Within r²SCAN+rVV10, Y2O2(SO4) (#15) is found to have a rigidity modulus of 56 GPa and a tensile modulus of 147 GPa. Within r²SCAN+U, V2O5 (#76) is found to have a rigidity modulus of 17 GPa and a tensile modulus of 41 GPa. Pd3Se (#63) was studied in DFT-r2SCAN, where its rigidity modulus equals 30 GPa and its tensile modulus equals 81 GPa. Within DFT-r2SCAN, NaCuS (#194) is found to have a rigidity modulus of 29 GPa and a tensile modulus of 73 GPa.